First-principles data

Calculations on monoclinic Ac₂N₂Se (space group C2/c) with DFT-r2SCAN yield a Bader partial charge averaged over Ac sites of 1.95 e, a Bader partial charge averaged over N sites of -1.24 e and a Bader partial charge averaged over Se sites of -1.42 e. With DFT-r2SCAN, we obtain for orthorhombic Sr₃Pt₃Al₂ (space group Pnma) a Bader partial charge averaged over Sr sites of 1.35 e, a Bader partial charge averaged over Pt sites of -2.41 e and a Bader partial charge averaged over Al sites of 1.58 e. Calculations on NbFeRuGa (space group F-43m) with DFT-r2SCAN yield a Bader partial charge averaged over Nb sites of 1.19 e, a Bader partial charge averaged over Fe sites of -0.30 e, a Bader partial charge averaged over Ru sites of -1.06 e and a Bader partial charge averaged over Ga sites of 0.16 e. Calculations on monoclinic Hg₃ZrTe₂Br₆ (space group C2/m) with r2SCAN+rVV10 yield a Bader partial charge averaged over Hg sites of 0.34 e, a Bader partial charge averaged over Zr sites of 2.26 e, a Bader partial charge averaged over Te sites of 0.16 e and a Bader partial charge averaged over Br sites of -0.60 e. Calculations on monoclinic La₃Pd₄Zn₇ (space group C2/m) with DFT-r2SCAN yield a Bader partial charge averaged over La sites of 1.49 e, a Bader partial charge averaged over Pd sites of -1.00 e and a Bader partial charge averaged over Zn sites of -0.06 e. With DFT-r2SCAN, we obtain for rhombohedral Na₃In₃TeS₈ (space group R3̄m) a Bader partial charge averaged over Na sites of 0.87 e, a Bader partial charge averaged over In sites of 1.46 e, a Bader partial charge averaged over Te sites of 1.26 e and a Bader partial charge averaged over S sites of -1.03 e. Calculations on rhombohedral ScCu₄Si₂ (space group R3̄m) with DFT-r2SCAN yield a Bader partial charge averaged over Sc sites of 1.60 e, a Bader partial charge averaged over Cu sites of -0.18 e and a Bader partial charge averaged over Si sites of -0.45 e. With DFT-r2SCAN, we obtain for Sc3Ga3Al (space group C2/m) a Bader partial charge averaged over Sc sites of 1.47 e, a Bader partial charge averaged over Ga sites of -1.73 e and a Bader partial charge averaged over Al sites of 0.77 e. With r2SCAN+rVV10, we obtain for BaAu2Te2 (space group Pnma) a Bader partial charge averaged over Ba sites of 1.41 e, a Bader partial charge averaged over Au sites of -0.37 e and a Bader partial charge averaged over Te sites of -0.34 e. Calculations on tetragonal EuBr₂ (europium dibromide) (space group P4/n) with r2SCAN+rVV10 yield a Bader partial charge averaged over Eu sites of 1.55 e and a Bader partial charge averaged over Br sites of -0.77 e. With DFT-r2SCAN, we obtain for Ni5Pt2Cu2 (space group C2/m) a Bader partial charge averaged over Ni sites of 0.17 e, a Bader partial charge averaged over Pt sites of -0.62 e and a Bader partial charge averaged over Cu sites of 0.20 e. With r2SCAN+U, we obtain for rhombohedral MnIn₂TiO₆ (space group R3) a Bader partial charge averaged over Mn sites of 1.54 e, a Bader partial charge averaged over In sites of 1.97 e, a Bader partial charge averaged over Ti sites of 2.37 e and a Bader partial charge averaged over O sites of -1.31 e. With DFT-r2SCAN, we obtain for monoclinic Na₃AmV₂O₈ (space group P2₁/c) a Bader partial charge averaged over Na sites of 0.89 e, a Bader partial charge averaged over Am sites of 2.18 e, a Bader partial charge averaged over V sites of 2.24 e and a Bader partial charge averaged over O sites of -1.17 e. Calculations on triclinic K₂Pu₃O₈(TeO₃)₂ (space group P1̄) with r2SCAN+U yield a Bader partial charge averaged over K sites of 0.89 e, a Bader partial charge averaged over Pu sites of 2.77 e, a Bader partial charge averaged over Te sites of 2.37 e and a Bader partial charge averaged over O sites of -1.06 e. With r2SCAN+U+rVV10, we obtain for Ni(UO2)2(PO4)2·12H2O (space group P-1) a Bader partial charge averaged over Ni sites of 1.42 e, a Bader partial charge averaged over U sites of 3.11 e, a Bader partial charge averaged over H sites of 0.64 e, a Bader partial charge averaged over P sites of 3.88 e and a Bader partial charge averaged over O sites of -1.28 e. With r2SCAN+rVV10, we obtain for tetragonal FrAmSe₄ (space group P4/nbm) a Bader partial charge averaged over Fr sites of 0.80 e, a Bader partial charge averaged over Am sites of 1.60 e and a Bader partial charge averaged over Se sites of -0.60 e.